compound  symmetry  method  g(EF) [per eV per atom]
Ca2PdIn3  P63/mmc  r2SCAN  0.34